| formula | space group | case | theory | remark | onsite force constant Φii of the rhodium atom along any direction [eV/Å²] |
|---|---|---|---|---|---|
| 3C-SiC | F-43m | Rh on C's site, charge +1 | DFT-PBEsol | from a small supercell, whose images affect the defect strongly | 22.2 |